[optPBE-vdW] PbZn3S4 [P-43m, cubic], lithium at the zinc position, sublattice concentration 1/12 (remark: doubtful: it includes the strain energy of another functional's geometry): substitution energy = -1.02 eV
[r²SCAN] WMoSTe3 [Cm, monoclinic], antimony at the tellurium position (site 1 of 3), sublattice concentration 1/12 (remark: doubtful: it includes the strain energy of another functional's geometry): substitution energy = 1.21 eV
[HSE06] NaPbIrH6 [F-43m, cubic], platinum at the iridium position, sublattice concentration 1/4 (remark: doubtful: it includes the strain energy of another functional's geometry): substitution energy = 1.70 eV
[r²SCAN] CuZnP2O7 [C2, monoclinic], nitrogen at the oxygen position (site 1 of 4), sublattice concentration 1/28: substitution energy = 4.44 eV
[SCAN] Ti6Pt7Al16 [Fm-3m, cubic], gold at the platinum position (site 1 of 2), sublattice concentration 1/7 (remark: doubtful: it includes the strain energy of another functional's geometry): substitution energy = 1.98 eV
[PBEsol] Ga3Al2BAs6 [P1], Hg substituting for Al (site 1 of 2), 1 in 4: substitution energy = 1.65 eV
[HSE06] Na2SrThTe4 [P2/m, monoclinic], sulfur at the tellurium position (next to 3 Na, 1 Sr and 2 Th), sublattice concentration 1/16: substitution energy = -0.82 eV
[HSE06] VNi2Zn [P4/mmm, tetragonal], aluminum at the zinc position, sublattice concentration 1/8 (remark: doubtful: it includes the strain energy of another functional's geometry): substitution energy = -0.78 eV
[TM] Ag8As [I4/mmm, tetragonal], platinum at the silver position (next to 11 Ag and 1 As), sublattice concentration 1/24 (remark: doubtful: it includes the strain energy of another functional's geometry): substitution energy = -0.15 eV
[PET-OMat-S (machine-learned potential)] Ti3Sn [Pm-3m], Cr substituting for Sn, 1 in 8: substitution energy = 1.69 eV
[r²SCAN] Ti4N2PSb [P-6m2], C substituting for P, 1 in 4: substitution energy = 2.16 eV
[vdW-DF-cx] TiMoSTe3 [P3m1, trigonal], vanadium at the titanium position, sublattice concentration 1/4 (remark: doubtful: it includes the strain energy of another functional's geometry): substitution energy = 1.18 eV
[r2SCAN+rVV10] TiMoMn4 [F-43m, cubic], iron at the manganese position, sublattice concentration 1/16: substitution energy = 0.24 eV
[PBEsol] palladium trifluoride [P321, trigonal], gold at the palladium position (site 1 of 2), sublattice concentration 1/9: substitution energy = 1.08 eV
[WC] Mg2Pb2S3Se [Pm, monoclinic], antimony at the sulfur position (site 3 of 3), sublattice concentration 1/12 (remark: doubtful: it includes the strain energy of another functional's geometry): substitution energy = 2.85 eV
[r²SCAN] LaFe5Al7 [C2, monoclinic], zinc at the aluminum position (next to 7 Al, 6 Fe and 1 La), sublattice concentration 1/14 (remark: doubtful: it includes the strain energy of another functional's geometry): substitution energy = 0.68 eV
[r²SCAN] Y5Ga2Sn [Fmmm, orthorhombic], antimony at the tin position, sublattice concentration 1/4: substitution energy = -0.56 eV
[r²SCAN] CaCo5 [P6/mmm, hexagonal], lanthanum at the calcium position, sublattice concentration 1/6: substitution energy = -0.61 eV
[r2SCAN+D3(BJ)-ATM] Au3VSe4 [P-43m, cubic], antimony at the selenium position, sublattice concentration 1/16: substitution energy = 0.81 eV
[rVV10] molybdenum triiodide [Pmmn, orthorhombic], tellurium at the iodine position (site 2 of 4), sublattice concentration 1/24 (remark: doubtful: this method may have relaxed the cell to another structure than the given one): substitution energy = 1.35 eV
[TM] Ba2PdZn4Ge3 [C222, orthorhombic], indium at the zinc position (site 1 of 3), sublattice concentration 1/12 (remark: doubtful: it includes the strain energy of another functional's geometry): substitution energy = 0.04 eV
[PBEsol] ScZn2Ge [P4/mmm], Si substituting for Ge, 1 in 8: substitution energy = 0.10 eV
[PBEsol] Ba3Au2Zn2P4 [P-3m1, trigonal], silver at the zinc position, sublattice concentration 1/8: substitution energy = 0.28 eV
[PET-MAD-S 1.6 (machine-learned potential)] W4MoGe5Si5 [P1, triclinic], aluminum at the germanium position (next to 2 Ge, 3 Si and 5 W), sublattice concentration 1/10: substitution energy = -0.86 eV
[WC] InGa2AlAs4 [Pmm2], Fe substituting for Ga (site 1 of 2), 1 in 8 (remark: doubtful: it includes the strain energy of another functional's geometry): substitution energy = 1.96 eV
[TM] HfVMn4 [F-43m, cubic], yttrium at the hafnium position, sublattice concentration 1/4 (remark: doubtful: it includes the strain energy of another functional's geometry): substitution energy = 1.78 eV
[HSE06] SnSb2Te4 [R-3m, rhombohedral], manganese at the tin position, sublattice concentration 1/4 (remark: doubtful: it includes the strain energy of another functional's geometry): substitution energy = -0.71 eV
[MACE-MPA-0 (machine-learned potential)] Mg5Al9 [R-3m], Pb substituting for Al (site 1 of 3), 1 in 36: substitution energy = 0.75 eV
[r2SCAN+D3(BJ)] Pd3In7 [Im-3m, cubic], magnesium at the palladium position, sublattice concentration 1/12 (remark: doubtful: it includes the strain energy of another functional's geometry): substitution energy = 1.69 eV
[HSE06] ScZrP2 [P4/mmm, tetragonal], antimony at the phosphorus position (next to 2 Sc and 4 Zr), sublattice concentration 1/16 (remark: doubtful: it includes the strain energy of another functional's geometry): substitution energy = 2.02 eV
[PET-OMat-S (machine-learned potential)] Al6C3N2 [R-3m, rhombohedral], chromium at the aluminum position (next to 3 C), sublattice concentration 1/18: substitution energy = 1.05 eV
[optB88-vdW] Ag2Ga2SSe3 [C2, monoclinic], indium at the gallium position, sublattice concentration 1/8 (remark: doubtful: it includes the strain energy of another functional's geometry): substitution energy = 0.25 eV